Computed values

Q: What does MS-B86bl give for a (0001)-oriented trigonal TaAlSi surface (space group P3_212) (6.7 Å film)?
A: The surface energy is 2.11 J/m2.

Task: estimate the PBEsol result for a (11-20)-oriented hexagonal ScZrSnC surface (space group P-6m2) (8.3 Å film).
Answer: surface energy 1.98 J/m2

Q: What does PBEsol give for a neutral Zn-on-Co antisite in Sc4CoZnGa2 (space group R-3m) (32-atom cell)?
A: The density of states within about 0.4 eV of the Fermi level is 0.566 states/eV per atom, the spin polarisation near the Fermi level is 5.97 %, the net spin moment of the cell is 1.312 μB and the largest spin moment on one atom is 0.806 μB.

Q: What does r2SCAN give for a substitutional nickel impurity at the aluminum site (Ni_Al) (6-fold site) in monoclinic CaAl2SiO6 (space group Cc) (1 in 8)?
A: The substitution energy is 6.37 eV.

Task: estimate the BEEF-vdW result for the (001) surface of TaMoB (space group Cmcm) (6.3 Å film) (remark: doubtful: it includes the strain energy of another functional's geometry).
Answer: surface energy 3.53 J/m2

Q: What does HSE06 give for a (100)-oriented orthorhombic Cd4HgS5 surface (space group Imm2) (8.3 Å film)?
A: The surface energy is 0.35 J/m2.

Task: estimate the r2SCAN result for tetragonal Mg4RhAg3 (space group P4/mmm).
Answer: density 6.348 g/cm³, mean distance to the nearest neighbour 2.791 Å and mean distance from Mg to its 14 nearest neighbours 3.000 Å

Task: estimate the PBEsol result for rhombohedral Mg2Sc2Pt3 (space group R-3m).
Answer: density of states within about 0.4 eV of the Fermi level 0.475 states/eV per atom